Calculated properties

## (112) twin boundary in MnP-type NiSi
RPBE results
remark: not checked against measurements
work of separation of the interface: 2.10 J/m2

## Li single atom on pristine 1T-phase HfSe2 monolayer, free-standing, relaxed adsorption geometry
r²SCAN+rVV10 results
remark: the spin state depends on the k-mesh
atomic moment of lithium by Hirshfeld analysis: 0.00 μ_B
total spin magnetic moment: 1 μ_B

## bare Cu(111), gain peak (mostly the C-H stretch of CH bonded to two C) in the infrared difference spectrum (after less before, reacting groups only, field normal to the surface, 20 cm-1 line width) of the step aniline → NHPh* + H* (aniline dissociates at a bond to H), 0.9 nm² cell
r²SCAN+rVV10 results
remark: such values missed their lab check in r2SCAN+rVV10; the product may have lower forms
harmonic wavenumber: 3183 cm^-1

## rhombohedral YOF [R-3m], Si on F's site, in the growth that favours it most, with chemical potentials relative to the elements of -0.03 eV for Si and -5.55 eV for F
r²SCAN with HSE06 band edges results
remark: not checked against measurements
E_f(q = +2, EF = E_VBM): -1.90 eV
E_f(q = 0, EF = E_VBM): 6.46 eV
E_f(q = -1, EF = E_VBM): 11.52 eV
E_f(q = -2, EF = E_VBM): 16.89 eV
E_f(q = -3, EF = E_VBM): 22.46 eV

## unmodified tantalum (110), ordered monolayer of the thiol C12H26S (R-SH → RS* + ½ H2, R = dodecyl), molecules packed at 4.35 per nm², 1 to a cell
optB88-vdW on rev-vdW-DF2 geometries results
remark: this kind of calculation missed its lab check; such changes were mostly too negative; noisy by about 0.05 eV
Φ_coated − Φ_uncoated: -2.38 eV

## amorphous InGaZnO4 with 6.9 OH per nm², etch step *In + *OH + HF(g) + NH3(g) → *In-F + H2O(g) + NH3(g) (HF turning OH into H2O, with NH3 as the proton's relay, with its F going to In), 1.16 nm² cell
rev-vdW-DF2//r²SCAN+rVV10 results
remark: not checked against measurements; one patch of a glass that a learned potential made; other bonds change too; the surface is metastable, as it has a lower form
reaction energy ΔE = E(separated products) − E(separated reactants): -0.18 eV

## AlH(CH3)2 adsorbate on the aluminum-terminated (001) face of θ-CuAl2
rev-vdW-DF2 results
remark: this method missed its lab check
adsorption energy ΔE_ads (exothermic negative): -1.53 eV
formation energy referenced to solid Al and gas-phase CH4 and H2: 0.26 eV

## gas-phase dissociative electron attachment e⁻ + Ta(NEt)I3 → TaI3 + NEt⁻
B2GP-PLYP-D3(BJ)//ωB97X-D3(BJ) results
remark: not checked against measurements; a ground state's spin is unsure
minimum energy thermochemically required for the reaction at 0 K: 6.56 eV